Calculated properties

compound  symmetry  method  result
hexagonal Cu3FeRh4O9  P-6m2  r²SCAN+U  m_net per magnetic atom (spins free to rotate) 0.00 μ_B
cubic BeB3N4  P-43m  DFT-r2SCAN  density ρ 3.26 g/cm³; energy relative to competing phases 282 meV/atom; E_coh per atom 6.20 eV atom⁻¹; total density of states (TDOS) at EF 0.25 per eV per atom